First-principles data

Formula	Space group	System	Theory	Remark	Result	experiment
CsClF6	R-3m, rhombohedral	-	SevenNet-0 (machine-learned potential)	-	volume 20 Å³ per atom	-
post-perovskite MgGeO3	Cmcm	+1% biaxial strain in the (001) plane, other dimensions held	optB88-vdW	doubtful	hole mass (harmonic mean over directions) 1.701 m_e	-
wurtzite-stannite Cu2CdSiS4	-	at 5 gigapascals	r²SCAN	-	onset of strong absorption (10 per μm) 3.163 eV; reflectance at 589 nm 23.49 %; refractive index at 589 nm 2.879; extinction coefficient at 589 nm 0.078; refractive index at 193 nm 2.226; extinction coefficient at 193 nm 1.650	-
Li2MgGeTe4	I-4, tetragonal	-	BEEF-vdW	-	hole mass (harmonic mean over directions) 0.415 m_e	-
ordered In0.8Al0.2P0.6As0.4	Imm2, orthorhombic	-	MS0	-	mean electron effective mass 0.08 electron masses	-
Ta5WMn4	P4/mmm, tetragonal	-	HSE06	-	volume 15 Å³ per atom	-
MoRuSi	P-6m2, hexagonal	fixed MoRuGe cell	PBEsol	-	elastic constant C13 78.94 GPa; elastic constant C33 454.8 GPa; elastic constant C44 69.07 GPa; Poisson's ratio (Hill average) 0.329; longitudinal speed of sound in a polycrystal 6.238 km/s; transverse speed of sound in a polycrystal 3.152 km/s	-
CsMnBr3	P63/mmc, hexagonal	(0001) in-plane biaxial strain of +2%	PBEsol	not the ground state	net magnetic moment 1.0 μB per atom	-
CsSbF4	C2, monoclinic	-	PBEsol	-	elastic Debye temperature 131.1 K	-
Sr2Pb3O8	C2/m, monoclinic	-	HSE06	-	mean distance from the Pb site to its 6 nearest neighbours 2.186 Å	-
Ir2RhAl4	R-3m, rhombohedral	-	RPA@r2SCAN	-	formation energy -0.9 eV per atom	-
β-PbO	Pbcm	+2% uniaxial strain along [010]	HSE06+BSE	-	median energy of the optical transitions 4.629 eV	-
TlSbF6	R-3, rhombohedral	fixed TlUF6 cell	HSEsol	-	calculated band gap 5.5 eV	-
Sr2In6Pb	P-3m1, trigonal	-	HSE06	doubtful: it includes the strain energy of another functional's geometry	formation energy -0.3 eV per atom	-
Al6MoO12	R-3	-	r²SCAN	doubtful	hole mass (harmonic mean over directions) 1.020 m_e	-
VPd3	Fmmm	-	WC	-	density of states within about 0.4 eV of the Fermi level 0.838 states/eV per atom; largest spin moment on one atom 0.837 μB	-
ordered BaCuCrTe0.5S2.5	Pm, monoclinic	-	PET-OMat-S (machine-learned potential)	-	shear modulus (Hill average) 29.73 GPa; Young's modulus (Hill average) 75.80 GPa; Poisson's ratio (Hill average) 0.275; longitudinal speed of sound in a polycrystal 4.408 km/s; transverse speed of sound in a polycrystal 2.456 km/s; elastic Debye temperature 289.3 K	-
PbBi2O6	P-31m	-	PBEsol	-	formation energy -0.9 eV per atom	-
MgTaO3	Cmcm, orthorhombic	-	r²SCAN	-	volume 15 Å³ per atom	-
HfZr3GeO10	R3m	-	PBEsol	-	volume 10 Å³ per atom	-
B6As5Sb	Pm	-3% biaxial strain in the (100) plane	GLLB-SC	-	hole mass (harmonic mean over directions) 0.238 m_e	-
Mg2Pd6B	Fm-3m, cubic	uniaxially strained by -1.5% along [110]	PBEsol	-	density of states within about 0.2 eV of the Fermi level 0.389 states/eV per atom; energy relative to the unstrained cell 1.827 meV/atom; uniaxial stress, positive in tension -2.693 GPa	-
Ca2Ir3Sn	R-3m, rhombohedral	-	PBEsol	-	formation energy -0.4 eV per atom	-
14H-SiC	P3m1	-	PBEsol	-	mean electron effective mass 0.46 electron masses	SiC (α, P63mc): electron mass = 0.6 m_e (averaged effective mass)